Compound, Case, Theory, Remark, net Mo growth per cycle at 100 °C [atoms/nm²], net Mo growth per cycle at 300 °C [atoms/nm²]
thermal atomic layer deposition of Mo on Mo(110) using Mo((CH₃)₃CN)2(N(CH₃)₂)2 followed by N₂H₄, "doses: 10 Pa for 2 s then 100 Pa for 10 s, with 5 s purges", a mean-field microkinetic model on r2SCAN+rVV10//rev-vdW-DF2 (worse than guessing on published processes), "this model missed its lab check; the model has no sink for the precursor's carbon, so any that stays limits growth; saturation is unsure, as dense layers rebuild the surface; no growth of Mo, with solid C favoured; that may be false, as this functional puts deposition too far uphill", 0.00, 0.00